AM05 run on Ti6Nb2CN (space group Fm-3m) (remark: doubtful: it includes the strain energy of another functional's geometry) finished: E_mix (ref. Ti3NbN and Ti3NbC, both Pm-3m) = -7.975 meV atom⁻¹